First-principles data

Calculations on CCH$_2$CHCCCHCHC(a) → CH$_2$CHCCCHCHC(a) + C(a) on the iridium (100) surface with optB88-vdW//rev-vdW-DF2 (remark: the same calculation in rev-vdW-DF2 missed its lab check) yield an activation energy from the adsorbed reactant of 1.68 eV. Calculations on the reaction Ru(Me-amd)2(CO)2* → Ru(Me-amd)2(CO)* + CO* on Ru(0001) precovered with 10.1 H per nm² (1.59 nm² cell, Me-amd: N,N'-dimethylacetamidinate) with RPBE//rev-vdW-DF2 (remark: the search may have missed a lower arrangement of the layer; the reactant is unbound in this method, so this means little) yield an activation energy from the adsorbed reactant of 0.44 eV.